{"formula": "MgAu5Zn2", "sg": "Fmm2", "xc": "r2SCAN meta-GGA", "mean ε2 over 800–2500 nm (interband only, no Drude term)": 38}
{"formula": "MgPd₂Sn", "sg": "Fm3̄m", "xc": "r2SCAN meta-GGA", "mean ε2 over 800–2500 nm (interband only, no Drude term)": 3.3}
{"formula": "TiIrZn3", "sg": "P21/m", "xc": "r2SCAN meta-GGA", "mean ε2 over 800–2500 nm (interband only, no Drude term)": 43}
{"formula": "Sc₃Ga₄Al₂", "sg": "C2/m", "xc": "r2SCAN meta-GGA", "mean ε2 over 800–2500 nm (interband only, no Drude term)": 35}